{"compound": "CaMg2", "space_group": "P63/mmc, No. 194", "method": "PBE0", "heat of formation [eV atom⁻¹]": -0.12, "experimental value": "formation enthalpy -40.2 kJ/mol (Laves phase, 298 K, Sn solution calorimetry)"}
{"compound": "Cu2MgSiS4", "space_group": "Pmn21, No. 31", "method": "vdW-DF-cx", "heat of formation [eV atom⁻¹]": -0.75}